- amorphous HfO2 with 6.7×10¹⁴ OH/cm², reaction O-H* + HfCl4 → O-HfCl3* + HCl at a full inhibitor layer of 2,2,6,6-tetramethyl-3,5-heptanedione (enol) (bound by Hthd + OH* → C11H19O2* + H2O; 1.7 per nm²), A = 1.19 nm², P = 10 Pa: transition-state theory on HSE06-D3(BJ)//r2SCAN+rVV10 (remark: not checked against measurements; a surface atom is drawn up, over an unknown barrier; an unconfirmed saddle; one patch of a glass that a learned potential made; with estimated vibrations) log10 of the rate constant from the adsorbed state in s⁻¹ at 250 °C 2.5
- methylated amorphous SiO2 (a model of SiOCH), with 2.8 Si-CH3 and 1.4 OH per nm², carrying the product of C-H* + RuO4 → C-(RuO4·H)*, reaction RuO2(OH)(μ-O)* + H2 → RuHO2(μ-O)* + H2O, 1.45 nm² cell, gas at 10 Pa: transition-state theory on rev-vdW-DF2//r2SCAN+rVV10 (remark: not checked against measurements; one patch of a glass that a learned potential made; the slab may have a lower form; with estimated vibrations) log10 of the rate constant from the adsorbed state in s⁻¹ at 250 °C -1.9
- amorphous Al2O3 with 7.2 OH per nm², reaction O-H* + MoCl5 → O-MoCl4* + HCl at a full inhibitor layer of butylphosphonic acid (bound by BuPO3H2 + OH* → PC4H10O3* + H2O; 5.4 per nm²), 1.11 nm² cell, gas at 10 Pa: transition-state theory on optB88-vdW//r2SCAN+rVV10 (remark: not checked against measurements; from a constrained structure, not a true saddle; one patch of a glass that a learned potential made; the reference layer relaxed to a lower form; the slab has a lower form; with estimated vibrations) log10 of the rate constant from the adsorbed state in s⁻¹ at 400 °C -62.9
- pristine W(110), reaction HfCpCl3 → Hf(C5H5)Cl2* + Cl* (HfCpCl3 = trichloro(cyclopentadienyl)hafnium) at a full inhibitor layer of acetylacetone (enol) (bound by Hacac → C5H7O2* + ½ H2; 2.7 per nm²), A = 1.48 nm², P = 10 Pa: transition-state theory on rev-vdW-DF2//r2SCAN+rVV10 (remark: not checked against measurements; from a constrained structure, not a true saddle; with estimated vibrations) log10 of the rate constant from the adsorbed state in s⁻¹ at 250 °C -4.4
- non-crystalline Si3N4 with 4.3 surface NH2 and 4.3 surface NH per square nanometer, reaction [C5HF6O2]* + MoCl5 → Cl* + [C5HF6O2]MoCl4 at a full inhibitor layer of hexafluoroacetylacetone (enol) (bound by Hhfac + NH2* → C5HO2F6* + NH3; 1.7 per nm²), less one molecule per cell,, A = 1.16 nm², P = 10 Pa: transition-state theory on HSE06-D3(BJ)//r2SCAN+rVV10 (remark: not checked against measurements; a higher saddle may lie on the way; its edge-sharing tetrahedra may be unusually reactive; one patch of a glass that a learned potential made; other bonds change too; the slab has a lower form; with estimated vibrations) log10 of the rate constant from the adsorbed state in s⁻¹ at 400 °C -4.1